formula	case	theory	remark	result
HfO$_{2}$($\bar{1}$11) (monoclinic, clean surface)	N atom (in C3H10NSi; bonded to H and Si, and to Hf of the surface) of reacted SiMe3(NHSiMe3) (split into C3H9Si (on O) and C3H10NSi (on Hf)), θ = 0.76 nm⁻²	PBEsol ΔSCF on r2SCAN+rVV10 geometries	not checked against measurements; other products may be lower	core-level N 1s binding-energy shift (relative to N bonded to H and 2 Si in gaseous SiMe3(NHSiMe3)) -1.37 eV
clean (100) facet of the cubic polymorph of TaN (distorted structure)	N atom (in C6H15NSi; bonded to 2 C and Si, and to Ta of the surface) of reacted SiH3(NiPr2) (split into C6H16NSi (on N and Ta) and H (on Ta)), θ = 0.65 nm⁻²	PBEsol ΔSCF on r2SCAN+rVV10 geometries	not checked against measurements; the thin slab distorts; the surface is metastable, as it has a lower form; the slab is probably too thin, so it may be 0.4 eV off; other products may be lower	N 1s core-level shift with respect to gaseous SiH$_{3}$(NiPr$_{2}$) (its N bound to 2 C and Si) after addition of the adsorbate-free surface work function -1.14 eV
Ru(0001), with a full layer of H in fcc hollows	N atom (in C10H31N5Ta, which has no bond to the surface; bonded to 2 C and Ta; N-C 1.45 Å, N-Ta 1.99 Å; one of 3 alike) of reacted Ta(NMe2)5 (turned into C10H31N5Ta (with H from the slab, with no bond to the surface)), coverage 0.99 per nm²	r2SCAN ΔSCF on r2SCAN+rVV10 geometries	not checked against measurements; other products may be lower; the hole is probably overscreened in this small cell; a charge-transfer final state, so the main line may lie higher	N 1s binding energy shift relative to the average over inequivalent N atoms bonded to 2 C and Ta in gas-phase Ta(NMe2)5, with the work function of the adsorbate-free surface added 2.21 eV; final-state (screening) part of the N 1s shift (relative to N bonded to 2 C and Ta in gaseous Ta(NMe2)5, the mean over its unlike such atoms, after adding the adsorbate-free surface's work function) -1.08 eV
(0001) surface of α-quartz (SiO$_{2}$) with 9.7 geminal silanol groups per nm²	N atom (in C12H31N4W; bonded to C and W; N-C 1.45 Å, N-W 1.76 Å) of reacted W(NtBu)2(NMe2)2 (turned into C12H31N4W (with H from the slab, on O)), θ = 0.70 nm⁻²	r2SCAN ΔSCF on r2SCAN+rVV10 geometries	not checked against measurements; other products may be lower	core-level N 1s binding-energy shift (relative to N bonded to C and W in gaseous W(NtBu)2(NMe2)2) 0.58 eV; initial-state part of the N 1s shift (relative to N bonded to C and W in gaseous W(NtBu)2(NMe2)2) 1.11 eV; final-state (screening) part of the N 1s shift (relative to N bonded to C and W in gaseous W(NtBu)2(NMe2)2) -0.53 eV
B1 MgO	missing O atom neighboring N on the O site, charge -1, atom: N with 6 Mg at 2.05 to 2.06 Å, part of the defect	HSE06 ΔSCF on r2SCAN geometries	such values missed their lab check	N 1s core-level binding energy shift relative to substitutional N on the O site in charge state -1 0.00 eV
bare alpha-Al$_{2}$O$_{3}$ (0001)	N atom (in C4H12NSi; bonded to 2 C and Si, and to Al of the surface) of the adsorbed product of the step SiMe2(NMe2)2 → SiMe2(NMe2)* + NMe2*, θ = 0.73 nm⁻²	r2SCAN ΔSCF on r2SCAN+rVV10 geometries	not checked against measurements; the product may have lower forms	nitrogen 1s core-level shift (CLS) vs. the N atom with 2 C and one Si as nearest neighbours in the free SiMe2(NMe2)2 molecule 0.95 eV; initial-state contribution to the N 1s core-level shift relative to N bonded to 2 C and Si in gas-phase SiMe2(NMe2)2 1.97 eV; N 1s final-state shift referenced to N bonded to 2 C and Si in the free Me2Si(NMe2)2 molecule -1.02 eV
clean NiSi(010) surface (indexed in Pnma with b as the shortest axis)	N atom (bonded to 2 C and Si, and to Si of the surface) of intact adsorbed SiH3(NiPr2), θ = 0.89 nm⁻²	RPBE ΔSCF on r2SCAN+rVV10 geometries	not checked against measurements; the thin slab distorts; the surface is metastable, as it has a lower form	N 1s core-level shift with respect to gaseous SiH$_{3}$(NiPr$_{2}$) (its N bound to 2 C and Si) after addition of the adsorbate-free surface work function 0.27 eV
HfO2 on GaN(0001)	N atom (bonded to 4 Ga at 1.92 to 1.96 Å; 1.6 Å into the GaN from the interface at the Ga face (0001) of GaN) in a stack	r2SCAN ΔSCF on HSE06 geometries	atoms' shifts narrowly missed their lab check; one small model of the interface	ΔBE(N 1s) vs. the GaN interior mean 0.09 eV
Si$_{3}$N$_{4}$/Al$_{0.25}$Ga$_{0.75}$N system (polar Al$_{0.25}$Ga$_{0.75}$N orientations)	N atom (bonded to 2 Si at 1.64 to 1.65 Å with an angle of 151°; 3.8 Å from the defect's centre; 1.7 Å into the amorphous Si3N4 from the interface at the N face (000-1) of Al0.25Ga0.75N) at an N vacancy (charge -1; 1.4 Å into the amorphous Si3N4 from the interface at the N face (000-1) of Al0.25Ga0.75N) in a stack	HSE06 ΔSCF	atoms' shifts narrowly missed their lab check; one small model of the interface; includes this model's interface dipole	N 1s core-level shift (CLS) from the mean binding energy inside the Al$_{0.25}$Ga$_{0.75}$N in the absence of the defect -2.06 eV
SiO$_{2}$ film on Si$_{3}$N$_{4}$	N atom (bonded to 3 Si at 1.70 to 1.82 Å; 5.8 Å into the amorphous Si3N4 from the interface) in a stack	PBEsol ΔSCF on HSE06 geometries	atoms' shifts narrowly missed their lab check; one small model of the interface	N 1s core-level shift with respect to the mean binding energy in the a-Si$_{3}$N$_{4}$ interior 0.33 eV; initial-state N 1s CLS (vs. a-Si$_{3}$N$_{4}$ interior average) 0.34 eV; electronic relaxation contribution to the N 1s BE shift from the average over interior nitrogen atoms of the amorphous Si$_{3}$N$_{4}$ -0.01 eV
0.5 ML O(3-fold hollow)/Mo(110)-(2×1)	N atom (bonded to 2 H and C, and to Mo of the surface) of intact adsorbed BuNH2, θ = 0.89 nm⁻²	r2SCAN ΔSCF on r2SCAN+rVV10 geometries	not checked against measurements	core-level N 1s binding-energy shift (relative to N bonded to 2 H and C in gaseous BuNH2, after adding the adsorbate-free surface's work function) 0.22 eV; initial-state part of the N 1s shift (relative to N bonded to 2 H and C in gaseous BuNH2, after adding the adsorbate-free surface's work function) 3.02 eV; final-state (screening) part of the N 1s shift (relative to N bonded to 2 H and C in gaseous BuNH2, after adding the adsorbate-free surface's work function) -2.80 eV
sandwich of non-crystalline HfO$_{2}$ between TiN(001) slabs (oxygen content raised by 5.2 atoms per nm²)	N atom (bonded to 1 Si at 1.74 Å and 3 Ti at 2.03 to 2.11 Å; bonded to the added Si; in the electrode's outer plane) at Si on Ti's site (0.9 Å outside the electrode's outer plane) in a stack	r2SCAN ΔSCF	atoms' shifts narrowly missed their lab check; one small model of the interface; the stack has a lower, rebuilt form; includes a wider rearrangement of the stack; atoms move off their sites	change in the same atom's N 1s binding energy on introducing the defect -0.13 eV